Computed values

With transition-state theory on rev-vdW-DF2//r²SCAN+rVV10, we obtain for the reaction MoH2(C5H5)* + H2 → MoH3* + CpH on AlN(0001), with NH2 on three in four of the top Al atoms and NH3 on the rest, carrying the product of N-H* + MoCp2H2 → N-MoH2(C5H5)* + CpH (supercell area 1.00 nm², p_gas = 10 Pa) (remark: not checked against measurements; a higher saddle may lie on the way; a spin crossing wasn't calculated; the polar slab has an unscreened field; the precursor's own reaction is doubtful) an Arrhenius activation energy referenced to the adsorbed state at 250 °C of 1.22 eV, a decadic logarithm of the rate coefficient in s⁻¹ for reaction out of the adsorbed state at 250 °C of -1.9, a log10 of the rate constant of the reverse reaction in s⁻¹ at 250 °C of 2.0 and a log10 of the one-way (forward) rate per site in s⁻¹ at 250 °C, with no reverse reaction of -9.7. Calculations on the reaction OH* + Si(OH)(OtBu)3 → C12H27O4Si* + H2O (Si(OH)(OtBu)3 = tris(tert-butoxy)(hydroxy)silane) at a full inhibitor layer of (dimethylamino)trimethylsilane (bound by SiMe3(NMe2) + H* → SiC3H9* + C2H7N; 2.8 per nm²) on amorphous SiO2 with 4.1 OH per nm² (1.45 nm² cell, gas at 10 Pa) with transition-state theory on optB88-vdW//r²SCAN+rVV10 (remark: not checked against measurements; one patch of a glass that a learned potential made; the slab has a lower form; with estimated vibrations) yield an Arrhenius activation energy referenced to the adsorbed state at 250 °C of 2.76 eV, a decadic logarithm of the rate coefficient in s⁻¹ for reaction out of the adsorbed state at 250 °C of -14.1 and a decadic logarithm of the reaction probability per incident molecule at 250 °C of -24.8. With transition-state theory on optB88-vdW//r²SCAN+rVV10, we obtain for the reaction MoOF3* + H2 → MoHOF2* + HF on monoclinic ZrO2(-111) terminated by 4.5 bridging OH per nm² and carrying the product of the step O-H* + MoOF4 → O-MoOF3* + HF (supercell area 1.33 nm², p_gas = 10 Pa) (remark: not checked against measurements; includes a rearrangement of the surface; the saddle may be that of another motion) an Arrhenius activation energy referenced to the adsorbed state at 250 °C of 1.33 eV and a decadic logarithm of the rate coefficient in s⁻¹ for reaction out of the adsorbed state at 250 °C of -0.5. With transition-state theory on ωB97M-V//r²SCAN+rVV10, we obtain for the reaction Si-H* + HfCl4 → Si-Cl* + HfHCl3 on H-passivated Si(110) with a single H bonded to every outermost Si atom (supercell area 1.25 nm², p_gas = 10 Pa) (remark: r2SCAN+rVV10 missed its lab check on sticking probabilities) an Arrhenius activation energy referenced to the adsorbed state at 250 °C of 1.49 eV, a decadic logarithm of the rate coefficient in s⁻¹ for reaction out of the adsorbed state at 250 °C of -2.4, a log10 of the rate constant of the reverse reaction in s⁻¹ at 250 °C of 7.4 and a decadic logarithm of the reaction probability per incident molecule at 250 °C of -15.2. Calculations on the reaction MoCl5 → MoCl4* + Cl* at a full inhibitor layer of butanethiol (bound by BuSH → C4H9S* + H*; 4.4 per nm²), less one molecule per cell, on bare NiSi(010), in the setting Pnma, whose b is the shortest axis (1.13 nm² cell, gas at 10 Pa) with transition-state theory on optB88-vdW//r²SCAN+rVV10 (remark: not checked against measurements; an unconfirmed saddle; the reference layer relaxed to a lower form; the slab has a lower form; with estimated vibrations) yield an Arrhenius activation energy referenced to the adsorbed state at 400 °C of 0.22 eV, a decadic logarithm of the rate coefficient in s⁻¹ for reaction out of the adsorbed state at 400 °C of 11.6, a log10 of the rate constant of the reverse reaction in s⁻¹ at 400 °C of 12.5 and a log10 of the one-way (forward) rate per site in s⁻¹ at 400 °C, with no reverse reaction of 4.1. With transition-state theory on rev-vdW-DF2//r²SCAN+rVV10, we obtain for the reaction Mo(CO)2(NO)* + H2 → MoH(CO)2(NO)* + H* (with that H on an atom that held the fragment) on Cu2O(100) with 5.6 bridging OH per nm² (a model of copper's native oxide), carrying the product of O-H* + Mo(MeCp)(CO)2(NO) → O-Mo(CO)2(NO)* + MeCpH (supercell area 1.43 nm², p_gas = 10 Pa) (remark: not checked against measurements) an Arrhenius activation energy referenced to the adsorbed state at 250 °C of 0.98 eV, a decadic logarithm of the rate coefficient in s⁻¹ for reaction out of the adsorbed state at 250 °C of 3.3, a log10 of the rate constant of the reverse reaction in s⁻¹ at 250 °C of 2.7 and a log10 of the one-way (forward) rate per site in s⁻¹ at 250 °C, with no reverse reaction of -6.9. With transition-state theory on r²SCAN+rVV10, we obtain for the reaction Ru(tmm)(CO)3 → C7H5O3Ru* + H* (by C-H scission; Ru(tmm)(CO)3 = tricarbonyl(trimethylenemethane)ruthenium) at a full inhibitor layer of butanal (bound by butanal → C4H7O* + ½ H2; 6.1 per nm²) on clean (0001) facet of Co (supercell area 1.47 nm², p_gas = 10 Pa) (remark: not checked against measurements; a structure isn't fully relaxed; from a constrained structure, not a true saddle; the inhibitors move aside, over an unknown barrier; with estimated vibrations) an Arrhenius activation energy referenced to the adsorbed state at 250 °C of 4.98 eV, a log10 of the pre-exponential factor for the reaction from the adsorbed state in s⁻¹ at 250 °C of 12.2, a decadic logarithm of the rate coefficient in s⁻¹ for reaction out of the adsorbed state at 250 °C of -35.7 and a decadic logarithm of the reaction probability per incident molecule at 250 °C of -50.8. With transition-state theory on r²SCAN+rVV10, we obtain for the reaction [C8H17O3P]H* + MoCl5 → [C8H17O3P]MoCl4* + HCl at a full inhibitor layer of octylphosphonic acid (bound by OctPO3H2 → OctPO3H2*; 4.5 per nm²), less one molecule per cell, on a-Al2O3 (7.2 OH/nm²) (supercell area 1.11 nm², p_gas = 10 Pa) (remark: not checked against measurements; from a constrained structure, not a true saddle; one patch of a glass that a learned potential made; the products lie above the transition state; the reference layer relaxed to a lower form; the slab has a lower form; with estimated vibrations) an Arrhenius activation energy referenced to the adsorbed state at 400 °C of 0.18 eV, a log10 of the pre-exponential factor for the reaction from the adsorbed state in s⁻¹ at 400 °C of 10.3, a decadic logarithm of the rate coefficient in s⁻¹ for reaction out of the adsorbed state at 400 °C of 9.0 and a decadic logarithm of the reaction probability per incident molecule at 400 °C of -0.8. Calculations on the reaction Ru(EtCp)2 → C14H17Ru* + H* (by C-H scission, on the surface's metal atoms; Ru(EtCp)2 = bis(ethylcyclopentadienyl)ruthenium) at a full inhibitor layer of butanethiol (bound by BuSH → C4H9S* + ½ H2; 5.0 per nm²), less one molecule per cell, on (2×1)-O/Mo(110) with 1/2 ML of O at 3-fold sites (supercell area 1.82 nm², p_gas = 10 Pa) with transition-state theory on optB88-vdW//r²SCAN+rVV10 (remark: not checked against measurements; an unconfirmed saddle; the reference layer relaxed to a lower form; with estimated vibrations) yield an Arrhenius activation energy referenced to the adsorbed state at 250 °C of 2.12 eV, a decadic logarithm of the rate coefficient in s⁻¹ for reaction out of the adsorbed state at 250 °C of -6.9, a log10 of the rate constant of the reverse reaction in s⁻¹ at 250 °C of 13.0 and a decadic logarithm of the reaction probability per incident molecule at 250 °C of -18.4. Calculations on the reaction C2H5S* + H2O → C2H6S + OH* at a full inhibitor layer of diethyl sulfide (bound by Et2S → C2H5S* + C2H5*; 2.7 per nm²) on clean (110) facet of W (supercell area 1.48 nm², p_gas = 10 Pa) with transition-state theory on r²SCAN+rVV10 (remark: this method missed its lab check on layers' densities and losses; the reference surface relaxed to a lower form) yield an Arrhenius activation energy referenced to the adsorbed state at 250 °C of 0.59 eV, a log10 of the pre-exponential factor for the reaction from the adsorbed state in s⁻¹ at 250 °C of 10.7, a decadic logarithm of the rate coefficient in s⁻¹ for reaction out of the adsorbed state at 250 °C of 5.0, a log10 of the rate constant of the reverse reaction in s⁻¹ at 250 °C of 10.9, an Arrhenius activation energy for desorption of the gaseous product at 250 °C of 1.63 eV and a log10 of the product desorption prefactor in s⁻¹ (250 °C) of 18.4. Calculations on the reaction C2H5O* + H2O → EtOH + OH* at a full inhibitor layer of ethanol (bound by EtOH + OH* → C2H5O* + H2O; 3.4 per nm²) on amorphous WO3 with an OH density of 4.1 nm⁻², as a model of native W oxide (supercell area 1.46 nm², p_gas = 10 Pa) with transition-state theory on optB88-vdW//r²SCAN+rVV10 (remark: r2SCAN+rVV10 missed its lab check on layers' densities and losses; a lower path may exist; one patch of a glass that a learned potential made) yield an Arrhenius activation energy referenced to the adsorbed state at 250 °C of 1.37 eV, a decadic logarithm of the rate coefficient in s⁻¹ for reaction out of the adsorbed state at 250 °C of 2.0, a log10 of the rate constant of the reverse reaction in s⁻¹ at 250 °C of 10.5 and a decadic logarithm of the reaction probability per incident molecule at 250 °C of -10.1. Calculations on the reaction O-H* + Ru(C6H6)(chd) → O-Ru(C6H6)(chd·H)* (Ru(C6H6)(chd) = (benzene)(1,3-cyclohexadiene)ruthenium) on β-Si3N4(0001) with 6.0 OH and 6.0 NH per nm² (1.50 nm² cell, gas at 10 Pa) with transition-state theory on optB88-vdW//r²SCAN+rVV10 (remark: r2SCAN+rVV10 missed its lab check on sticking probabilities; a lower path may exist; the saddle may be that of another motion; the slab has a lower form) yield an Arrhenius activation energy referenced to the adsorbed state at 250 °C of 0.73 eV, a decadic logarithm of the rate coefficient in s⁻¹ for reaction out of the adsorbed state at 250 °C of 5.5, a log10 of the rate constant of the reverse reaction in s⁻¹ at 250 °C of 11.7 and a log10 of the one-way (forward) rate per site in s⁻¹ at 250 °C, with no reverse reaction of -1.3. With transition-state theory on HSE06-D3(BJ)//r²SCAN+rVV10, we obtain for the reaction O-H* + MoO2Cl2 → O-MoO2Cl* + HCl on Si0.5Ge0.5(100) with Si-OH and Ge-H on every dimer, zigzagging between the two sides of the row (supercell area 1.22 nm², p_gas = 10 Pa) (remark: r2SCAN+rVV10 missed its lab check on sticking probabilities; a lower, reacted state exists; one random arrangement of the alloy) an Arrhenius activation energy referenced to the adsorbed state at 250 °C of 0.58 eV, a decadic logarithm of the rate coefficient in s⁻¹ for reaction out of the adsorbed state at 250 °C of 7.1, a log10 of the rate constant of the reverse reaction in s⁻¹ at 250 °C of 9.4 and a decadic logarithm of the reaction probability per incident molecule at 250 °C of -1.4. With transition-state theory on HSE06-D3(BJ)//r²SCAN+rVV10, we obtain for the reaction O-[C3H9Si]* + MoO2Cl2 → O-MoOCl2(O[C3H9Si])* at a full inhibitor layer of (dimethylamino)trimethylsilane (bound by SiMe3(NMe2) + H* → SiC3H9* + C2H7N; 2.8 per nm²) on hydroxylated wurtzite ZnO(0001), with 5.6 bridging OH per nm² (1.44 nm² cell, gas at 10 Pa) (remark: not checked against measurements; from a constrained structure, not a true saddle; other bonds change too; the polar slab has an unscreened field; the top may be a constrained point on the way into the layer; with estimated vibrations) an Arrhenius activation energy referenced to the adsorbed state at 400 °C of 1.00 eV, a decadic logarithm of the rate coefficient in s⁻¹ for reaction out of the adsorbed state at 400 °C of 3.7, a log10 of the rate constant of the reverse reaction in s⁻¹ at 400 °C of -3.9 and a decadic logarithm of the reaction probability per incident molecule at 400 °C of -11.1. Calculations on the reaction O-H* + Ru(tmm)(CO)3 → O-Ru(CO)3(tmm·H)* (Ru(tmm)(CO)3 = tricarbonyl(trimethylenemethane)ruthenium) at a full inhibitor layer of (dimethylamino)trimethylsilane (bound by SiMe3(NMe2) + H* → SiC3H9* + C2H7N; 2.3 per nm²), less one molecule per cell, on hydroxylated rutile-type SnO2(110) with 4.7 μ1-OH and 4.7 μ2-OH per nm² (supercell area 1.29 nm², p_gas = 10 Pa) with transition-state theory on r²SCAN+rVV10 (remark: not checked against measurements; sensitive to the slab's thickness; with estimated vibrations) yield an Arrhenius activation energy referenced to the adsorbed state at 250 °C of 1.32 eV, a log10 of the pre-exponential factor for the reaction from the adsorbed state in s⁻¹ at 250 °C of 12.7, a decadic logarithm of the rate coefficient in s⁻¹ for reaction out of the adsorbed state at 250 °C of 0.1, a log10 of the rate constant of the reverse reaction in s⁻¹ at 250 °C of 1.9 and a log10 of the one-way (forward) rate per site in s⁻¹ at 250 °C, with no reverse reaction of -7.5. With transition-state theory on optB88-vdW//r²SCAN+rVV10, we obtain for the reaction [C6H5N]H* + Cu(hfac)2 → [C6H5N]Cu(hfac)* + Hhfac (Cu(hfac)2 = bis(hexafluoroacetylacetonato)copper) at a full inhibitor layer of aniline (bound by aniline → C6H6N* + ½ H2; 5.4 per nm²) on clean (111) facet of Cu (supercell area 1.48 nm², p_gas = 10 Pa) (remark: not checked against measurements; a lower path may exist; crowded by its periodic images; from a constrained structure, not a true saddle; with estimated vibrations) an Arrhenius activation energy referenced to the adsorbed state at 250 °C of 6.30 eV and a decadic logarithm of the rate coefficient in s⁻¹ for reaction out of the adsorbed state at 250 °C of -46.7. With transition-state theory on r²SCAN+rVV10, we obtain for the reaction [C4H7O]* + Mo(CO)6 → [C4H7O]Mo(CO)5* + CO at a full inhibitor layer of butanal (bound by butanal → C4H7O* + ½ H2; 5.6 per nm²), less one molecule per cell, on bare (100) face of TiN (supercell area 1.78 nm², p_gas = 10 Pa) (remark: not checked against measurements; an unconfirmed saddle; with estimated vibrations) an Arrhenius activation energy referenced to the adsorbed state at 250 °C of 1.93 eV, a log10 of the pre-exponential factor for the reaction from the adsorbed state in s⁻¹ at 250 °C of 10.6, a decadic logarithm of the rate coefficient in s⁻¹ for reaction out of the adsorbed state at 250 °C of -8.0, a log10 of the rate constant of the reverse reaction in s⁻¹ at 250 °C of 10.6 and a decadic logarithm of the reaction probability per incident molecule at 250 °C of -20.1. With transition-state theory on rev-vdW-DF2//r²SCAN+rVV10, we obtain for the reaction Hf(NMe2)4 → C8H23HfN4* + H* (by C-H scission; Hf(NMe2)4 = tetrakis(dimethylamido)hafnium) at a full inhibitor layer of butylsilane (bound by SiH3(nBu) → SiC4H10* + H2; 6.3 per nm²), less one molecule per cell, on bare Ru(0001) (1.57 nm² cell, gas at 10 Pa) (remark: not checked against measurements; a surface atom is drawn up, over an unknown barrier; from a constrained structure, not a true saddle; the reference layer relaxed to a lower form; with estimated vibrations) an Arrhenius activation energy referenced to the adsorbed state at 250 °C of 5.76 eV, a decadic logarithm of the rate coefficient in s⁻¹ for reaction out of the adsorbed state at 250 °C of -46.9 and a decadic logarithm of the reaction probability per incident molecule at 250 °C of -61.8. With transition-state theory on rev-vdW-DF2//r²SCAN+rVV10, we obtain for the reaction Si-H* + MoF6 → Si-F* + MoHF5 on (0001) face of 4H-SiC with a single hydrogen atom on every outermost silicon (supercell area 0.98 nm², p_gas = 10 Pa) (remark: this method missed its lab check on sticking probabilities; an electron probably moves on adsorption; on the hexagonally stacked one of this polytype's two terraces) an Arrhenius activation energy referenced to the adsorbed state at 250 °C of 1.35 eV and a decadic logarithm of the rate coefficient in s⁻¹ for reaction out of the adsorbed state at 250 °C of -1.8. With transition-state theory on r²SCAN+rVV10, we obtain for the reaction [C4H11O3P]* + Ru(tmm)(CO)3 → [C4H11O3P]Ru(tmm)(CO)2* + CO (Ru(tmm)(CO)3 = tricarbonyl(trimethylenemethane)ruthenium) at a full inhibitor layer of butylphosphonic acid (bound by BuPO3H2 + OH* → PC4H10O3* + H2O; 3.8 per nm²) on model Ru native oxide: disordered RuO2 overlayer on Ru(0001), 3.8 OH per nm² (supercell area 1.57 nm², p_gas = 10 Pa) (remark: not checked against measurements; one patch of a glass that a learned potential made; with estimated vibrations) an Arrhenius activation energy referenced to the adsorbed state at 250 °C of 1.73 eV, a log10 of the pre-exponential factor for the reaction from the adsorbed state in s⁻¹ at 250 °C of 12.8, a decadic logarithm of the rate coefficient in s⁻¹ for reaction out of the adsorbed state at 250 °C of -3.9, a log10 of the rate constant of the reverse reaction in s⁻¹ at 250 °C of 6.2, an Arrhenius activation energy for desorption of the gaseous product at 250 °C of 0.45 eV and a log10 of the product desorption prefactor in s⁻¹ (250 °C) of 14.3. Calculations on the reaction Hf(NMe2)4 → HfC8H24N4(H)* (in which the surface's O-H bond parts, with what it took from the surface in brackets; Hf(NMe2)4 = tetrakis(dimethylamido)hafnium) at a full inhibitor layer of benzotriazole (bound by benzotriazole + OH* → C6H4N3* + H2O; 4.2 per nm²) on a-HfO2 (6.7 OH/nm²) (supercell area 1.19 nm², p_gas = 10 Pa) with transition-state theory on r²SCAN+rVV10 (remark: not checked against measurements; one patch of a glass that a learned potential made; the inhibitors move aside, over an unknown barrier; with estimated vibrations) yield an Arrhenius activation energy referenced to the adsorbed state at 250 °C of 2.28 eV, a log10 of the pre-exponential factor for the reaction from the adsorbed state in s⁻¹ at 250 °C of 9.9, a decadic logarithm of the rate coefficient in s⁻¹ for reaction out of the adsorbed state at 250 °C of -12.1 and a decadic logarithm of the reaction probability per incident molecule at 250 °C of -24.1. With transition-state theory on rev-vdW-DF2//r²SCAN+rVV10, we obtain for the reaction Hf(NMe2)4 → C8H23HfN4* + H* (by C-H scission; Hf(NMe2)4 = tetrakis(dimethylamido)hafnium) on clean (110) facet of Ta (supercell area 1.23 nm², p_gas = 10 Pa) (remark: this method missed its lab check on sticking probabilities) an Arrhenius activation energy referenced to the adsorbed state at 250 °C of 0.28 eV, a decadic logarithm of the rate coefficient in s⁻¹ for reaction out of the adsorbed state at 250 °C of 9.9, a log10 of the rate constant of the reverse reaction in s⁻¹ at 250 °C of -3.8 and a decadic logarithm of the reaction probability per incident molecule at 250 °C of 0.0. Calculations on the reaction Hf(MeCp)2Me(OMe) → C14H19HfO* + H* (by C-H scission; Hf(MeCp)2Me(OMe) = methoxo(methyl)bis(methylcyclopentadienyl)hafnium) on clean (001) surface of C54-type TiSi2 (supercell area 1.57 nm², p_gas = 10 Pa) with transition-state theory on optB88-vdW//r²SCAN+rVV10 (remark: r2SCAN+rVV10 missed its lab check on sticking probabilities; a lower, reacted state exists; the saddle may be that of another motion; the slab has a lower form; with estimated vibrations) yield an Arrhenius activation energy referenced to the adsorbed state at 250 °C of 0.22 eV, a decadic logarithm of the rate coefficient in s⁻¹ for reaction out of the adsorbed state at 250 °C of 10.5, a log10 of the rate constant of the reverse reaction in s⁻¹ at 250 °C of 6.8 and a decadic logarithm of the reaction probability per incident molecule at 250 °C of 0.0. Calculations on the reaction MoCl5 → MoCl4* + Cl* at a full inhibitor layer of (dimethylamino)trimethylsilane (bound by SiMe3(NMe2) → SiC5H14N* + ½ H2; 2.0 per nm²), less one molecule per cell, on bare Rh(111) (0.99 nm² cell, gas at 10 Pa) with transition-state theory on rev-vdW-DF2//r²SCAN+rVV10 (remark: not checked against measurements; its electronic state is in doubt; r2SCAN+rVV10's magnetism here may be an artefact; with estimated vibrations) yield an Arrhenius activation energy referenced to the adsorbed state at 400 °C of 0.08 eV, a decadic logarithm of the rate coefficient in s⁻¹ for reaction out of the adsorbed state at 400 °C of 12.6, a log10 of the rate constant of the reverse reaction in s⁻¹ at 400 °C of 5.7 and a decadic logarithm of the reaction probability per incident molecule at 400 °C of 0.0. Calculations on the reaction Ru(tmm)(CO)3 → Ru(tmm)(CO)2* + CO (Ru(tmm)(CO)3 = tricarbonyl(trimethylenemethane)ruthenium) at a full inhibitor layer of 3-hexyne (bound by hexyne + H* → C6H11*; 2.8 per nm²), less one molecule per cell, on wurtzite CoO(0001) with 5.7 bridging OH per nm² (a model of cobalt's native oxide) (1.40 nm² cell, gas at 10 Pa) with transition-state theory on r²SCAN+rVV10 (remark: not checked against measurements; an unconfirmed saddle; with estimated vibrations) yield an Arrhenius activation energy referenced to the adsorbed state at 250 °C of 1.69 eV, a log10 of the pre-exponential factor for the reaction from the adsorbed state in s⁻¹ at 250 °C of 13.0, a decadic logarithm of the rate coefficient in s⁻¹ for reaction out of the adsorbed state at 250 °C of -3.3, a log10 of the rate constant of the reverse reaction in s⁻¹ at 250 °C of 8.2 and a decadic logarithm of the reaction probability per incident molecule at 250 °C of -15.2. Calculations on the reaction Ru(EtCp)* + H2 → RuH* + EtCpH on O-Ru(EtCp)*-modified a-Ta2O5 (4.7 OH per square nanometre), the chemisorbed product of O-H* + Ru(EtCp)(NC4H4) → O-Ru(EtCp)* + pyrrole (supercell area 1.27 nm², p_gas = 10 Pa) with transition-state theory on HSE06-D3(BJ)//r²SCAN+rVV10 (remark: not checked against measurements; a lower path may exist; one patch of a glass that a learned potential made; the slab has a lower form) yield an Arrhenius activation energy referenced to the adsorbed state at 250 °C of 1.48 eV, a decadic logarithm of the rate coefficient in s⁻¹ for reaction out of the adsorbed state at 250 °C of -1.7, a log10 of the rate constant of the reverse reaction in s⁻¹ at 250 °C of 4.1 and a log10 of the one-way (forward) rate per site in s⁻¹ at 250 °C, with no reverse reaction of -9.2.